{"formula": "beta-yttrium disilicate", "case": "point defect Sr_{Y}, on 1 of 6 sublattice sites", "xc": "LDA", "remark": "doubtful: it includes the strain energy of another functional's geometry", "energy of substitution [eV]": 4.4}